Computed values

Compound & System & Theory & Shortest bond from adsorbate C to surface W [Å] & Shortest bond from adsorbate N to surface W [Å] & Largest change in C-N bond length on adsorption [Å] & Largest change in N-N bond length on adsorption [Å] & Largest change in C-H bond length on adsorption [Å] \\
\hline
1,2,4-triazole adsorbed on bare W(110) & coverage 0.88 per nm², intact & r2SCAN+rVV10 & 2.38 & 2.11 & 0.153 & 0.113 & 0.023 \\